{"formula": "ordered Hf0.5Zr0.5O2", "sg": "Pc, #7", "case": "Hf-site Sr adjacent to Hf-site Sr, polar orthorhombic phase, Hf and Zr in alternate (001) planes, charge -1, spin 1/2, about C1 symmetry, nucleus: Hf with 7 O at 2.03 to 2.22 Å, 2.11 Å from the atom with the most spin", "xc": "HSE06", "remark": "this charge is never the stable one", "spin density integrated over the atom's Voronoi cell [electrons]": -0.013, "s-orbital spin population in the atom's PAW sphere [electrons]": -0.001, "l = 1 component of the spin population in the atom's PAW sphere [electrons]": -0.001, "d contribution to the site's PAW-sphere spin magnetisation [electrons]": -0.013}